Calculated properties

Within DSH, Br substituting for O (next to 3 V) in CaV2O5 (P21/m) (1 in 20) is found to have a theoretical widest gap in the density of states around EF of 3.054 eV, a theoretical energy gap between occupied and unoccupied states of 3.054 eV, a net spin magnetisation per cell of 1 μ_B and a largest single-site spin moment (m_max) of 1.509 μ_B. Pd at the Ti position in ordered Hf0.5Ti0.5O2 (Pnc2) (1 in every 4 substituted) was studied in DFT (LDA), where its theoretical widest gap in the density of states around EF equals 1.373 eV and its theoretical energy gap between occupied and unoccupied states equals 1.373 eV. In the lab, Hf0.5Ti0.5O2 (orthorhombic, Pbcn) shows an optical gap of 3.42 eV (nanostructure, nanocrystalline sputtered film, allowed indirect transition, optical transmission). Within DFT-HSE06, ordered Ga0.25Al0.75P0.75As0.25 (Amm2) is found to have a theoretical widest gap in the density of states around EF of 1.955 eV and a theoretical energy gap between occupied and unoccupied states of 1.955 eV. Within DFT-r2SCAN, Ba at the K position in CsKCdPb (Ama2) (12.5% Ba-doped) is found to have a theoretical widest gap in the density of states around EF of 0.398 eV and a theoretical energy gap between occupied and unoccupied states of 0.000 eV. Within DFT-r2SCAN, the neutral Y self-interstitial in melilite-type Be2Y2SiO7 (periodic cell with 48 atoms) is found to have a theoretical widest gap in the density of states around EF of 3.931 eV and a theoretical energy gap between occupied and unoccupied states of 0.596 eV. LaPO4 (lanthanum phosphate) (P6_222) was studied in vdW-DF2, where its theoretical widest gap in the density of states around EF equals 4.809 eV and its theoretical energy gap between occupied and unoccupied states equals 4.809 eV. Experiment gives LaPO4 (P21/c) a band gap of 8.7 eV. The neutral O self-interstitial in ordered Sc2Cd0.5Zn0.5O4 (F-43m) (periodic cell with 28 atoms) was studied in DFT (LDA), where its theoretical widest gap in the density of states around EF equals 2.529 eV and its theoretical energy gap between occupied and unoccupied states equals 2.529 eV. Within HISS, GaAl4B3N8 (Cm) is found to have a theoretical widest gap in the density of states around EF of 6.303 eV and a theoretical energy gap between occupied and unoccupied states of 6.303 eV.